{"formula": "bare Rh(111)", "case": "C atom (in a molecule with no bond to the surface; bonded to 3 H and C; one of 3 alike) of intact adsorbed GaEt3, coverage 1.01 per nm²", "xc": "r2SCAN ΔSCF on r2SCAN+rVV10 geometries", "remark": "not checked against measurements; at best metastable, as a reacted form is lower", "initial-state part of the C 1s shift (relative to C bonded to 3 H and C in gaseous GaEt3, after adding the adsorbate-free surface's work function) [eV]": 1.36}
{"formula": "hydroxylated hexagonal La2O3(0001) (10.0 OH/nm²)", "case": "C atom (in C6H18HfN3; bonded to 3 H and N; one of 6 alike) of the adsorbed product of the step O-H* + Hf(NMe2)4 → O-Hf(NMe2)3* + HNMe2, adsorbed at an areal density of 0.83/nm²", "xc": "r2SCAN ΔSCF on r2SCAN+rVV10 geometries", "remark": "not checked against measurements; one of several forms of this termination; the surface is metastable, as it has a lower form; the product may have lower forms", "initial-state term of the C 1s BE shift, ref. C bonded to 3 H and N in gaseous Hf(NMe2)4 (average of 8 such atoms) [eV]": -1.00}
{"formula": "bare W(110)", "case": "C atom (bonded to 3 H and C) of intact adsorbed BuNH2, coverage 0.88 per nm²", "xc": "r2SCAN ΔSCF on r2SCAN+rVV10 geometries", "remark": "not checked against measurements", "initial-state part of the C 1s shift (relative to C bonded to 3 H and C in gaseous BuNH2, after adding the adsorbate-free surface's work function) [eV]": 1.04}
{"formula": "clean TiN(100)", "case": "C atom (in C4H10O3P; bonded to 2 H, C and P) of reacted BuPO3H2 (split into C4H10O3P (on Ti) and H (on Ti)), adsorbed at an areal density of 0.56/nm²", "xc": "r2SCAN ΔSCF on r2SCAN+rVV10 geometries", "remark": "not checked against measurements; other products may be lower", "initial-state part of the C 1s shift (relative to C bonded to 2 H, C and P in gaseous BuPO3H2, after adding the adsorbate-free surface's work function) [eV]": -0.86}